DFT results

PtPdCoFe in I-4m2, no. 119 was studied in r2SCAN, where its ωp equals 5.95 eV, its root-mean-square Fermi velocity equals 6.41 ×10⁵ m/s, its ρ·λ equals 11.4 ×10⁻¹⁶ Ω m², its plasma frequency along the direction where it is lowest equals 5.88 eV, its maximum plasma frequency equals 6.08 eV and its figure of merit ρλ along the optimal transport axis equals 10.6 ×10⁻¹⁶ Ω m².